LDA run on rock salt Ga0.75Sc0.25N with Gd on 8.33% of the cation sites, stress-free, one quasi-random Ga32Sc12Gd4N48 cell (remark: the same calculation in r2SCAN+rVV10 missed its lab check) finished: relative energy with respect to the wurtzite phase = 379.9 meV per formula unit
r2SCAN ΔSCF on r2SCAN+rVV10 geometries run on amorphous SiO2 bearing 4.1 fluorine atoms per square nanometer, C atom (in C4H8O; bonded to H, O and C, and to O of the surface) of reacted butanal (inserted into a surface Si-O bond), θ = 0.69 nm⁻² (remark: its lab check passed, but had no case like this; one small patch, and a learned potential made the glass; the surface is metastable, as it has a lower form; other products may be lower) finished: C 1s XPS peak position on a binding-energy scale zeroed at the adsorbate-free surface's vacuum level and calibrated with one measured line = 294.21 eV